DFT results

chalcopyrite ZnSiAs2 in No. 122 was studied in r2SCAN, where its atomic volume equals 21.5 Å3/atom.

The (010) surface of LiScGeO4 in Pnma was studied in r2SCAN+U, where its ionisation energy equals 6.87 eV.

SrCuTeF in No. 129 was studied in r2SCAN+rVV10, where its magnetization M equals 0.00 Bohr magnetons per atom.

Within r2SCAN, Mg4Pt2GaGe in No. 123 is found to have an intermediate-to-maximum principal plasma frequency ratio of 1, a flat-surface absorptance averaged over the solar spectrum of 20 %, a visible light transmittance of a film 10 nm thick of 23 %, a LSPR quality factor −ε′/ε″ (λ = 633 nm) of 1.18, an optical reflectance for 633 nm light of 77 % and a variation of reflectance R with polarisation at 633 nm of 0 points.

Within r2SCAN, Cs2PbO3 in No. 63 is found to have a density of 6.37 g/cm3, a ΔE vs. competing phases of -59 meV atom⁻¹ and a cohesion energy of 3.47 eV/atom.

The (010) face of YAlTe3 in No. 40 was studied in r2SCAN, where its surface formation energy equals 0.01 J m-2.

Within r2SCAN, the (114) face of V12CrSi3 in No. 47 is found to have a surface formation energy of 2.60 J m-2.

The (100) face of NbMo5 in No. 65 was studied in r2SCAN+rVV10, where its E_vac − E_F equals 4.60 eV.

TmBiO3 in No. 161 was studied in PBE0 (remark: 4f levels left out), where its theoretical lowest direct bandgap equals 5.34 eV.

Within r2SCAN, the (211) face of Na2ZnS2 in No. 72 is found to have a surface formation energy of 0.41 J m-2.

Within HSE06 with independent particles, BiTaO4 in No. 52 is found to have an Abbe number ν_d calculated with HSE06 bands of 26.5 and an ε_∞ (HSE06-IPA) of 4.75.

La5Pt2 in No. 15 was studied in r2SCAN, where its atomic volume equals 31.6 Å3/atom.